Computed values

We ran r2SCAN on the (001) Cu6K2P5 surface [#139] and found that its surface energy is 0.40 J/m². When Sc7SnN7 [P4/mmm] is calculated with PBEsol, the formation energy is -1.86 eV per atom. When Al3Cu2Ga3S9Te [#1] is calculated with the study of doping limits (r2SCAN, against HSE06's band edges), the n-type doping limit below the conduction-band bottom is 1.16 eV, the p-type doping limit above the valence-band top is 0.89 eV and the lower doping limit is 0.89 eV. We ran r2SCAN+U on CaMgMnO4 [Pmc21] and found that its bulk modulus is 166 GPa. We ran r2SCAN on AgNb2O6 [#60] and found that its magnetic moment is 0.00 μB per atom. We ran r2SCAN on In2Zr6P3S6 [R-3] and found that its formation energy is -1.49 eV per atom. When Ba3Mo2O7 [I4/mmm] is calculated with r2SCAN, with faces that a learned potential relaxed and DFT didn't, the formation energy of a 5 nm particle, from slabs that a learned potential relaxed and DFT didn't is -2.549 eV per atom. We ran r2SCAN on the (10-1) surface of Pt2Zn [P2/m] and found that its surface energy is 1.53 J/m². We ran r2SCAN+U on LiMg5NiScO8 [P4/mmm] and found that its density is 3.98 g/cm³ and its energy above competing phases is 24 meV/atom. We ran r2SCAN on Co2NiS6Tl [#162] and found that its formation energy is -0.41 eV per atom. We ran r2SCAN on Ca2Al2Ge2Te [P63mc] and found that its shear modulus is 36 GPa and its Young's modulus is 89 GPa. When AlC2ClTi4 [#194] is calculated with r2SCAN, the density is 4.21 g/cm³, the energy above competing phases is 96 meV/atom, the cohesive energy is 5.80 eV/atom and the states at Fermi level is 0.58 per eV per atom.